1. hexagonal Mg2Ga (P-62c, No. 190): r²SCAN shear modulus G 25 GPa, tensile modulus 65 GPa
2. tetragonal Zn2SeS (P-4m2, No. 115): HSE06+D3 volume 20.7 Å³/atom